DFT results

| formula | symmetry | theory | remark | orientationally averaged effective hole mass (harmonic average) [mₑ] |
|---|---|---|---|---|
| rhombohedral MnNiAs₂O₆ | R3m, #160 | LDA | doubtful | 0.553 |